DFT results

crystal & symmetry & functional & bulk modulus [GPa] \\
\hline
tetragonal CsMg$_2$RbSb$_2$ & P4mm & HSE06 & 19 \\